Simulation summary

| formula | symmetry | system | method | remark | result |
|---|---|---|---|---|---|
| rearranged form of amorphous SiO2 with F | - | one impact of a neutral 50 eV Ar atom, incident along the normal, aimed at a point 0.1 Å from the middle of the widest gap between the top atoms, on a line that passes 1.84 Å from F 0.5 Å below the top and 1.56 Å from O 1.2 Å below the top, slab at 0 K | DFT (r2SCAN) | not checked against measurements; a longer run might end differently; one trajectory, not a mean; a learned potential made the glass | lasting energy change (of the relaxed slab holding the Ar and whatever left it, at rest, over the untouched slab and the free projectile) 3.89 eV |
| (110) face of silicon capped with hydrogen atoms | - | reaction SiH2(g) + H* → SiH3* (insertion in a surface bond) at a surface Si atom, 1.25 nm² supercell | r²SCAN+rVV10 | - | length of the newly formed Si-Si bond in the product 2.36 Å; d_Si-H (new bond, final state) 1.48 Å |
| Cu2O | Pn-3m | Sn migration by the interstitial mechanism, path: the lowest for long-range travel, charge +2 | DFT (r2SCAN) | not checked against measurements | migration barrier 0.52 eV |
| the gas-phase ion-pair formation e⁻ + CoCl(tmeda) → CoCl⁻ + tmeda⁺ + e⁻ | - | tmeda: tetramethylethylenediamine | ωB97M-V//ωB97X-D3(BJ) | not checked against measurements | 0 K thermochemical threshold energy 7.97 eV |